Formula	Space group	System	Method	Remark	Surface energy per unit area [J/m²]
YB6	Pm-3m	(110) surface, 11.5 Å film	r2SCAN+SOC	doubtful: it includes the strain energy of another functional's geometry	2.83
(111)-oriented cubic Sc6Si2C surface	Fm-3m	5.0 Å thin film	HSE12s	doubtful: it includes the strain energy of another functional's geometry	1.20
(110)-oriented tetragonal TaNi4Al5 surface	P4/mmm	4.0 Å thin film	r2SCAN+rVV10	doubtful: it includes the strain energy of another functional's geometry	2.10
(11-20)-oriented trigonal Li2TiN2 surface	P-3m1	6.1 Å thin film	HSE12s	doubtful: it includes the strain energy of another functional's geometry	1.57
(100)-oriented tetragonal Ba2Y2Ge2O surface	I4/mmm	9.3 Å thin film	SevenNet-0 (machine-learned potential)	-	0.58
NbAu2	P6/mmm	(10-10) surface, 12.0 Å film	hybrid DFT (HSE06)	doubtful: it includes the strain energy of another functional's geometry	2.16
(11-20)-oriented hexagonal Ba2Ag2AsSb surface	P-6m2	9.4 Å thin film	DFT (PBEsol)	-	0.75
(110)-oriented tetragonal Mg3RhCu2 surface	P4/mmm	6.6 Å thin film	r2SCAN+SOC	-	1.29